Calculated properties

When gaseous AsCl2(SMe)⁺ (doublet, cation of: dichloro(methanethiolato)arsine) is calculated with ωB97X-D3(BJ), the length of the shortest bond between central As and ligand Cl is 2.119 angstrom, the max. central atom-ligand distance d(As-Cl) is 2.138 angstrom, the R_As–S is 2.370 angstrom, the Cl–As–Cl valence angle is 101 deg, the smallest Cl–As–S valence angle is 87 deg and the largest angle subtended at As by Cl and S is 98 deg.